Computed values

OH-terminated α-cristobalite SiO₂(101) with 4.9 single Si-OH groups per nm², band of the bend of OH bonded to Si (mixed with the Si-O stretch of OH bonded to Si; motion of the slab's own bonds; one mode per cell) at the reacting site before the step O-H* + Ru(EtCp)(dmpd) → O-Ru(dmpd)* + EtCpH (dmpd = 2,4-dimethylpentadienyl), 1.6 nm² cell by PBEsol (remark: not checked against measurements) => IR intensity per cell with the field normal to the surface 11 km/mol